{"compound": "monoclinic HfO2(010) between W(110) electrodes with 5.6 more O per nm²", "system": "O atom (bonded to 3 Hf at 2.04 to 2.12 Å; 2.8 Å from the defect's centre; 4.5 Å into the monoclinic HfO2(010) from the electrode's outer plane) at Cl on O's site (2.1 Å into the monoclinic HfO2(010) from the electrode's outer plane) in a stack", "method": "r2SCAN", "remark": "one small model of the interface; includes a wider rearrangement of the stack; atoms move off their sites", "ground-state atoms-in-molecules (AIM) charge on O [e]": -1.32, "increase in electron population on the core-hole atom from states within about 1 eV of the Fermi energy": 0.00}
{"compound": "W(NtBu)2(NMe2)2 adsorbed on amorphous SiO2 with 4.1 OH per nm²", "system": "coverage 0.34 per nm², intact", "method": "RPBE-D3//r2SCAN+rVV10", "remark": "the same calculation in r2SCAN+rVV10 missed its lab check; one small patch, and a learned potential made the glass; the surface is metastable, as it has a lower form", "adsorption energy E_ads (negative = exothermic) [eV]": -1.32}
{"compound": "hydroxylated (-111) face of monoclinic-phase HfO2 bearing 2.3 terminal and 2.3 bridging OH groups per square nanometer", "system": "O atom (bonded to H and C, and to Hf of the surface; donating an H bond to O) of intact adsorbed MeOH, coverage 0.76 per nm²", "method": "r2SCAN on r2SCAN+rVV10 geometries", "initial-state Bader charge of O (no core hole) [e]": -1.25, "final-state partial charge on O from Bader analysis, including the charge of the core hole [e]": -0.76, "increase in the adsorbate's Bader electron population with the core hole (an overestimate of the charge transfer)": 0.19}
{"compound": "pair of neutral Ga and Pb atoms in vacuum", "system": "lowest electronic state found, classical scattering by the repulsive part of the potential, Pb striking Ga at rest, by laboratory energy", "method": "scalar-relativistic r2SCAN", "remark": "not checked against measurements", "nuclear contribution to the stopping cross section at 397 eV [eV Å²]": 725, "nuclear contribution to the stopping cross section at 1192 eV [eV Å²]": 1420, "nuclear contribution to the stopping cross section at 3972 eV [eV Å²]": 2690, "nuclear contribution to the stopping cross section at 11915 eV [eV Å²]": 4450}